Calculated properties

bixbyite In2O3, hafnium-nitrogen pair (Hf_In–N_O), charge 0, C1 symmetry, local vibrational mode: the only one
functional: DFT-r2SCAN
remark: its lab check passed, but had no case like this
isotope shift of the harmonic wavenumber (¹⁵N in place of ¹⁴N at the defect's N): -16.6 cm-1

2H-WSe2 (space group P63/mmc) with Ti replacing 4.17% of the W atoms (6.7×10²⁰ cm⁻³), bulk layered material, ordered neutral dopants, lattice constants fixed at pristine r2SCAN+rVV10 values, SOC neglected
functional: TASK on r2SCAN+rVV10 geometries
remark: not checked against measurements; its carriers are neither clearly free nor bound
energy of the conduction valley at 0.25 of the way from K to H relative to the band edge (undoped host): 0.096 eV
change on doping in the energy of the conduction valley at 0.25 of the way from K to H relative to the band edge: 0.008 eV
depth of the valence valley at K below the valence band edge (undoped host): 0.222 eV

Ga-site-doped GaN (P63mc, [Zr]/([Zr]+[Ga]) = 6.25%, N_Zr = 2.7×10²¹ cm⁻³), neutral dopants arranged periodically, fixed undoped r2SCAN cell, without spin-orbit interaction
functional: TASK on r2SCAN geometries
remark: not checked against measurements; dopant states pin the Fermi level, so the carrier count is an estimate
Fermi level above the conduction band edge (undoped host with as many electrons in rigid bands): 1.498 eV
density of states at the Fermi level (undoped host with as many electrons in rigid bands): 2.3e+21 per eV per cm³

zircon-type HfSiO4, fluorine-vacancy pair (F_O–V_O), charge -2, spin 1/2, about Cs symmetry, nucleus: O with 1 Si at 1.75 Å and 2 Hf at 2.08 to 2.20 Å, 3.91 Å from the atom with the most spin, mean of 2 alike
functional: DD-PBE0 on HSE06 geometries
isotropic ¹⁷O hyperfine coupling a: -21.9 MHz
axial ¹⁷O hyperfine coupling b (A∥ = a + 2b): -1.63 MHz
net spin on the atom (in its Voronoi cell): 0.014 electrons

CuCl2 (001) surface, reaction Cu(OiPr)* + Cl* → Cu vacancy + CuCl(OiPr)(g) at a top Cu atom (originally bonded to 4 Cl), simulation cell with a 1.67 nm² cross-section parallel to the surface
functional: HSE06-D3(BJ)//r2SCAN+rVV10
remark: not checked against measurements; a lower magnetic state may exist; its electronic state is in doubt
desorption energy of the etch product: 3.63 eV

amorphous In-Ga-O with In:Ga = 1:2, O atom (neighbours Ga at 1.80 Å (which has 4 O), Ga at 1.92 Å (4 O), In at 2.22 Å (6 O); 3.12 Å from the defect) at an O vacancy (charge 0; the missing O was bonded to 3 Ga; nearest metals Ga at 1.5 Å, Ga at 1.6 Å, Ga at 2.6 Å, In at 3.1 Å and Ga at 3.4 Å), broadened by 1 eV, energy scale aligned to the experimental peak of ZnO
functional: r2SCAN with half a core hole
remark: not checked against measurements; a learned potential made the glass
peak cross-section of the O K-edge absorption (1st of 3 peaks): 1.22 Mb
peak cross-section of the O K-edge absorption (2nd of 3 peaks): 1.15 Mb
peak cross-section of the O K-edge absorption (3rd of 3 peaks): 0.50 Mb

step CH3OH* → CH3* + OH* on the tetragonal polymorph of MoSi2, (110) facet, Mo/Si-terminated
functional: r2SCAN+rVV10//rev-vdW-DF2
remark: not checked against measurements
reaction energy (each species adsorbed separately): -0.79 eV

baddeleyite-type HfO2, fluorine-sulfur pair (F_O–S_O), charge 0, spin 1/2, on the O site with 3 Hf at a mean 2.08 Å and the O site with 3 Hf at a mean 2.08 Å, about C1 symmetry, nucleus: Hf with 7 O at 2.05 to 2.26 Å, 3.17 Å from the atom with the most spin
functional: PBEsol on HSE06 geometries
remark: hardly checked against measurements for such a metal; this charge is never the stable one; the orbital term is left out, and may be large; the isotropic part lacks core polarization
isotropic ¹⁷⁷Hf hyperfine coupling a: -10.5 MHz
axial ¹⁷⁷Hf hyperfine coupling b (A∥ = a + 2b): 4.70 MHz